Calculated properties

Within PBEsol, a Fe-for-Co substitution (3-fold site) in Rb$_5$Co$_2$O$_4$ (P-1) (site fraction 1/8) is found to have a ΔE$_{sub}$ of -0.3 eV. Within r²SCAN, La$_6$IrTe$_2$ (P-62m) is found to have a density of states N(E) averaged over approximately E$_F$ ± 0.4 eV of 0.971 states/eV per atom, a Voigt–Reuss–Hill shear modulus of 26.27 GPa, a Hill Young's modulus E$_H$ of 67.41 GPa, an elastic tensor component C$_{11}$ of 82.53 GPa, an elastic tensor component C$_{12}$ of 41.60 GPa and an elastic tensor component C$_{13}$ of 32.49 GPa. The (110) surface of Ge2STe (P21/m) (13.1 Å film) was studied in LDA (remark: doubtful: it includes the strain energy of another functional's geometry), where its E$_{surf}$ equals 0.4 J/m2. The (010) surface of Ba3Cu2O5 (Immm) (4.0 Å film) was studied in BEEF-vdW, where its VBM depth below vacuum equals 3.5 eV. Within PET-MAD-S 1.6 (machine-learned potential), a neutral Pb vacancy in Sc$_2$Pd$_2$Pb (P4/mbm) (relative to the pure elements, supercell of 30 atoms) is found to have a defect formation energy of 2.3 eV. W$_4$Mo$_5$ (I4/mmm) was studied in PBEsol, where its B$_0$ equals 300 GPa. The (010) surface of ZrVS4 (Pc) (18.1 Å film) was studied in BLYP, where its work function φ equals 4.8 eV. Within RS-DDH, a neutral O vacancy (2-fold site) in ScAgCr$_2$O$_8$ (I-4m2) (36 atoms/cell) is found to have a calculated HOMO-LUMO gap of 1.772 eV, a total spin moment per cell of 2 μ_B and a largest local magnetic moment (spin contribution) of 0.936 μ_B. Within HISS, the (100) face of VCoNi$_2$Si$_5$ (Imm2) (slab thickness = 7.6 Å) (remark: doubtful: it includes the strain energy of another functional's geometry) is found to have an E$_{surf}$ of 1.9 J/m2. Within r²SCAN+D3(BJ)-ATM, Mg$_2$VRh$_5$B$_2$ (P4/mbm) is found to have a density of states N(E) averaged over approximately E$_F$ ± 0.4 eV of 0.332 states/eV per atom, a near-E$_F$ spin polarization of 31.31 % and a largest local magnetic moment (spin contribution) of 0.696 μ_B. Neutral Ru on the Mg site in MgRuIrSn (F-43m) (relative to the pure elements, supercell of 32 atoms) was studied in r²SCAN, where its defect formation energy equals 2.1 eV. Within LDA, CoAg$_3$Al$_4$ (C222) is found to have a density of states N(E) averaged over approximately E$_F$ ± 0.4 eV of 0.380 states/eV per atom. Within r²SCAN+rVV10, the (010) face of Cs$_4$RuO$_4$ (C2/m) (slab thickness = 6.6 Å) is found to have a largest local magnetic moment (spin contribution) of 1.034 μ_B. LuAgSn (P-62m) was studied in r²SCAN+SOC, where its density of states N(E) averaged over approximately E$_F$ ± 0.4 eV equals 0.158 states/eV per atom. Within r²SCAN, a Ca-for-Rb substitution in RbKCuAs (P2$_1$/m) (site fraction 1/8) is found to have a ΔE$_{sub}$ of 0.6 eV. Within HSE12s, Ag$_8$Sn (I4/mmm) (remark: doubtful) is found to have a density of states N(E) averaged over approximately E$_F$ ± 0.4 eV of 0.223 states/eV per atom.